Calculated properties

According to DFT (r2SCAN), Sc6As5Te (space group No. 12) has a surface energy of the lowest termination of the easiest face of 0.65 J/m² and a work function of the lowest termination of the easiest face of 3.85 eV.